| Formula | Space group | Case | Method | Remark | Result |
|---|---|---|---|---|---|
| monoclinic HgLi₂HF₆ | C2/m, monoclinic | (1 0 0) slab, 5.6 Å film | HSE03+SOC | - | electronic DOS in a window of about ±0.2 eV centered on the Fermi energy 0.368 states/eV per atom |
| rhombohedral RhMg₂Sr | R3m, rhombohedral | neutral magnesium antisite on the rhodium site, 32-atom cell, from the pure elements | rev-vdW-DF2 | doubtful: it includes the strain energy of another functional's geometry | formation enthalpy 0.66 eV |
| tetragonal AgY₅ | P4/mmm, tetragonal | - | r2SCAN | - | unit-cell parameter a 3.575 angstrom; c-axis lattice parameter 14.23 angstrom; mass density 5.044 g/cm^3; ⟨dNN⟩ 3.356 angstrom; average bond length from Ag to its 8 closest atoms 3.137 angstrom |
| rhombohedral PtCoIr₂ | R3m, rhombohedral | (112̄0) slab, 4.0 Å film | PBEsol | - | magnetic moment 0.54 μB per atom |
| Ba2PtPd | P21/m | (010) surface, 9.2 Å film | LDA | doubtful: it includes the strain energy of another functional's geometry | E_surf 0.77 J m-2 |
| YNiAl4Ge2 | R-3m | - | SevenNet-0 (machine-learned potential) | - | elastic stiffness constant C44 26.72 GPa; Voigt-Reuss-Hill Poisson ratio ν_VRH 0.365; longitudinal sound speed in the polycrystalline material 5.196 km/s; polycrystalline shear wave velocity 2.397 km/s; Debye temperature from elastic constants 302.6 K |
| orthorhombic Al₃GaIn₃As₇ | Imm2, orthorhombic | neutral arsenic vacancy defect (site 3 of 7), 28-atom cell, from the pure elements | LDA | doubtful: it includes the strain energy of another functional's geometry | formation enthalpy 3.00 eV |
| tetragonal Mg₆SrGe₂ | P4/mmm, tetragonal | germanium-site silicon, 1 in 8 | PBEsol+D3(BJ) | doubtful: it includes the strain energy of another functional's geometry | substitution energy E_sub 0.34 eV |
| monoclinic CdMgSSe | Pm, monoclinic | - | HSE12 | - | me* 0.20 mₑ |
| tetragonal ordered Ba₀.₂₅Ca₀.₇₅Se | P4/mmm, tetragonal | (1 1 0) slab, 9.2 Å film | HSE06 | - | VBM depth below vacuum 4.91 eV |
| tetragonal GaPt₂YSi | P4/nmm, tetragonal | - | PET-OMAD-S (machine-learned potential) | without LO-TO splitting | highest-frequency Γ mode without LO–TO splitting 414 cm-1 |
| trigonal GaZnCuY₃Mg₃ | P3, trigonal | neutral magnesium vacancy defect, 27-atom cell | PBEsol | - | electronic DOS in a window of about ±0.4 eV centered on the Fermi energy 0.809 states/eV per atom |
| tetragonal ZnCo₄ | I4/m, tetragonal | (1 0 0) slab, 8.3 Å film | HISS | doubtful: it includes the strain energy of another functional's geometry | E_surf 1.39 J m-2 |
| triclinic ordered Zr₀.₆Ti₀.₄S₂ | P1̄, triclinic | sulfur-site nitrogen (site 3 of 5), 1 in 20 | PET-OMat-S+D3(BJ) (machine-learned potential) | - | substitution energy E_sub 1.27 eV |
| rhombohedral AlTi₂C | R3m, rhombohedral | (112̄0) slab, 9.1 Å film | r2SCAN | - | E_surf 2.49 J m-2 |
| monoclinic Al₂Zn₃Pd₂ | C2/m, monoclinic | - | HSE06 | - | computed band gap 0.00 eV |
| FePd2Au | P4/mmm | (110) surface, 7.8 Å film | r2SCAN | - | magnetic moment 1.00 μB per atom |
| VCu2 | P6/mmm | (10-10) surface, 7.2 Å film | optB86b-vdW | - | electronic DOS in a window of about ±0.2 eV centered on the Fermi energy 1.006 states/eV per atom |
| Ag3Cu | P4/nmm | - | r2SCAN | - | unit-cell parameter a 2.871 angstrom; c-axis lattice parameter 15.36 angstrom |
| ZrHfS₂Te₂ | - | hafnium-site titanium in a sheet, 1 in 6 | r2SCAN | - | substitution energy E_sub 0.69 eV |
| Rb2CN2 | C2/m | neutral Rb interstitial, 35-atom cell | revTPSS | - | net spin magnetisation per cell 1 Bohr magnetons; highest spin magnetic moment among all atomic sites 0.031 Bohr magnetons |
| Hf2Au2In | P42/mnm | - | r²SCAN+SOC | - | electronic DOS in a window of about ±0.4 eV centered on the Fermi energy 0.494 states/eV per atom |
| tetragonal Pt₉NbSc₂ | P4/mmm, tetragonal | scandium-site lutetium, 1 in 4 | PBEsol | - | electronic DOS in a window of about ±0.4 eV centered on the Fermi energy 0.399 states/eV per atom |
| tetragonal ZnLaSi | I4₁md, tetragonal | (1 1 0) slab, 7.5 Å film | HISS | doubtful: it includes the strain energy of another functional's geometry | E_surf 1.21 J m-2 |
| hexagonal Al₂MgB₆ | P6/mmm, hexagonal | (101̄0) slab, 18.2 Å film | MS-B86bl | doubtful: it includes the strain energy of another functional's geometry | E_surf 2.73 J m-2 |
| Mg2Au9 | C2/m | - | EAM (force field) | - | wavenumber of the lowest-lying optical phonon at the Brillouin zone centre (negative if imaginary) 48.66 cm-1 |
| trigonal Ga₂Au₂ScY | P3̄m1, trigonal | - | r²SCAN+SOC | - | computed band gap 0.00 eV |
| triclinic SnGe₇SeTe₇ | P1, triclinic | neutral germanium vacancy defect (site 6 of 7), 32-atom cell | HSE06 | - | computed width of the largest electronic gap close to EF 0.256 eV; computed energy gap between occupied and unoccupied states 0.000 eV |
| Rh4SiP | R-3m | Se substituting for P, 1 in 4 | MACE-MPA-0 (machine-learned potential) | - | substitution energy E_sub 2.23 eV |
| monoclinic CuScBaTe₃ | P2₁/m, monoclinic | (0 1 0) slab, 8.5 Å film | HISS+SOC | - | VBM depth below vacuum 5.24 eV |
| Mg2YAg | Cmcm | neutral B interstitial, 32-atom cell, from the pure elements | r2SCAN | - | formation enthalpy 0.98 eV |
| Rh2AgSe4 | I41/amd | neutral Rh-on-Ag antisite, 28-atom cell | r²SCAN+rVV10 | - | electronic DOS in a window of about ±0.4 eV centered on the Fermi energy 0.479 states/eV per atom |